DFT results

## β-Si3N4(0001) with 6.0 OH/nm² and 6.0 NH/nm², reaction OH* + aniline → NHPh* + H2O, 1.50 nm² slab cell, gas phase at 10 Pa
transition-state theory on optB88-vdW//r²SCAN+rVV10 results
remark: r2SCAN+rVV10 missed its lab check on sticking probabilities; the slab has a lower form
log10 of the net rate per site in s⁻¹, ignoring competing reactions (150 °C): -21.4
log10 of the net rate per site in s⁻¹, ignoring competing reactions (250 °C): -17.6
log10 of the net rate per site in s⁻¹, ignoring competing reactions (350 °C): -14.9
log10 of the net rate per site in s⁻¹, ignoring competing reactions (450 °C): -13.0

## amorphous HfO2 with 6.7 OH per nm², reaction Hf(NMe2)4 → HfC8H24N4(H)* (in which the surface's O-H bond parts, with what it took from the surface in brackets; Hf(NMe2)4 = tetrakis(dimethylamido)hafnium) at a full inhibitor layer of pyrrole (bound by pyrrole + OH* → C4H4N* + H2O; 3.3 per nm²), 1.19 nm² cell, gas at 10 Pa
transition-state theory on HSE06-D3(BJ)//r²SCAN+rVV10 results
remark: not checked against measurements; from a constrained structure, not a true saddle; one patch of a glass that a learned potential made; the product can fall back, so it assumes a further step that takes 1 s; the top may be a constrained point on the way into the layer; with estimated vibrations
log10 of the net rate per site in s⁻¹, ignoring competing reactions (150 °C): -2.4
log10 of the net rate per site in s⁻¹, ignoring competing reactions (250 °C): -5.9
log10 of the net rate per site in s⁻¹, ignoring competing reactions (350 °C): -8.3

## amorphous SiO2 with a methylated surface, used as a model of SiOCH, having 2.8 Si-CH3 and 1.4 OH per square nanometer, reaction O-H* + Si2H6 → O-SiH2(SiH3)* + H2, 1.45 nm² slab cell, gas phase at 10 Pa
transition-state theory on ωB97M-V//r²SCAN+rVV10 results
remark: r2SCAN+rVV10 missed its lab check on sticking probabilities; one patch of a glass that a learned potential made; the slab may have a lower form
log10 of the net rate per site in s⁻¹, ignoring competing reactions (150 °C): -14.4
log10 of the net rate per site in s⁻¹, ignoring competing reactions (250 °C): -11.6
log10 of the net rate per site in s⁻¹, ignoring competing reactions (350 °C): -9.7
log10 of the net rate per site in s⁻¹, ignoring competing reactions (450 °C): -8.2

## bare TiN(100), reaction [Cl]* + Ru(EtCp)2 → EtCp* + [Cl]Ru(EtCp) (Ru(EtCp)2 = bis(ethylcyclopentadienyl)ruthenium) at a full inhibitor layer of chlorotrimethylsilane (bound by SiMe3Cl → SiC3H9* + Cl*; 2.2 per nm²), 1.78 nm² cell, gas at 10 Pa
transition-state theory on rev-vdW-DF2//r²SCAN+rVV10 results
remark: not checked against measurements; from a constrained structure, not a true saddle; the reference layer relaxed to a lower form; with estimated vibrations
log10 of the net rate per site in s⁻¹, ignoring competing reactions (150 °C): -43.3
log10 of the net rate per site in s⁻¹, ignoring competing reactions (250 °C): -34.5
log10 of the net rate per site in s⁻¹, ignoring competing reactions (350 °C): -28.6